First-principles data

When P_Se (site 3 of 5) in monoclinic ordered HfSe1.25Te0.75 in Cm (20% P) is calculated with optB88-vdW, the mean density of states in a window of roughly ±0.4 eV centred on EF is 0.285 states/eV per atom. When In substituting for Si in WGeSi in I4mm (11.1% In) is calculated with PBEsol, the mean density of states in a window of roughly ±0.4 eV centred on EF is 0.239 states/eV per atom. When V_Ni⁰ (4-fold site) in tetragonal Ni3S4 in I41/amd (28-atom cell) is calculated with r²SCAN+rVV10, the mean density of states in a window of roughly ±0.4 eV centred on EF is 0.523 states/eV per atom. We ran revTPSS on monoclinic HfTi3Si2Ge2 in Pm (remark: doubtful: the average over energy may be far from the value at the Fermi level itself, and can even change the other way) and found that its mean density of states in a window of roughly ±0.4 eV centred on EF is 0.459 states/eV per atom. When a neutral Cu-on-Mg antisite (next to 12 Cu and 4 Mg) in Mg3CdCu8 in P-4m2 (24-atom cell) is calculated with r2SCAN, the mean density of states in a window of roughly ±0.4 eV centred on EF is 0.356 states/eV per atom. When La_Th in cubic ThB6 in Pm-3m (1 in 4) is calculated with LDA+SOC (remark: doubtful: the k-mesh, or the interpolation on it, may be too coarse), the mean density of states in a window of roughly ±0.4 eV centred on EF is 0.222 states/eV per atom. When Cl_Se (site 2 of 4) in trigonal TaMoSe4 in P-3m1 (1 in 24) is calculated with PBE, the mean density of states in a window of roughly ±0.4 eV centred on EF is 0.311 states/eV per atom. When RuNiAl4 in R-3m is calculated with PBEsol, the mean density of states in a window of roughly ±0.4 eV centred on EF is 0.492 states/eV per atom.